Calculated properties

tetragonal CuKrAt (space group P4/nmm, tetragonal) | r²SCAN+D4 | energy of formation 0.0 eV per atom
+0.2%-strained AlP with one Cd atom knocked off its site | PBEsol Born-Oppenheimer dynamics with relativistic knock-on kinematics | least electron energy that displaces 275 keV
NaSrTbCl6 (space group P3), element: Na, temperature: 600, vacancies: 2 | PET-OMat corrected by r²SCAN, by classical dynamics (remark: an upper limit) | log10 of Na's tracer diffusion coefficient (or its upper limit) at 600 K with 2% of its sites empty, in dynamics under a potential corrected by DFT -5.23 cm²/s | log10 of Na's ionic conductivity (or its upper limit) at 600 K with 2% of its sites empty, in dynamics under a potential corrected by DFT -0.42 S/cm
RaUN2 (space group R-3m) | DFT (r2SCAN) (remark: the magnetic order is undecided) | largest atomic moment 1.31 μB | magnetisation 0.05 T | size of the spin polarisation at Fermi level 25 % | lead of parallel spins over the best other order 0.0 meV per magnetic atom
rhombohedral Ni₃B₁₂S₈ (space group R3̄m, rhombohedral) | DFT (r2SCAN) | net moment 0.0 μB per atom
orthorhombic germanium(II) telluride (space group Pmn2₁, orthorhombic) | r²SCAN+D4 | net moment 0.0 μB per atom
orthorhombic BaBiO₂I (space group Cmcm, orthorhombic), start: r²SCAN | GW (G₀W₀@r²SCAN) | computed band gap 4.7 eV
orthorhombic Sn₂OIF (space group Cmme, orthorhombic) | r²SCAN+rVV10 | net moment 0.0 μB per atom
orthorhombic PtGaGe (space group Pnma, orthorhombic) | DFT (r2SCAN) | net moment 0.0 μB per atom
ZnTe doped to 10^17.4 cm⁻³ with arsenic and grown at 950 °C with the anion chemical potential a fraction 0.5 of the way from the anion-poor to the anion-rich limit | HSE (33% exact exchange) defect energies in mass action (remark: in holes, at the solubility limit) | log10 of the doping limit per cm³ 19.31
rock-salt lanthanum monobismuthide | DFT-PBE | density 7.82 g/cm³ | energy above competing phases -199 meV/atom | cohesive energy 4.45 eV/atom | states at Fermi level 0.13 per eV per atom
monoclinic palladium(II) selenate (space group C2/c, monoclinic) | hybrid DFT (HSE06) | computed least direct gap 3.46 eV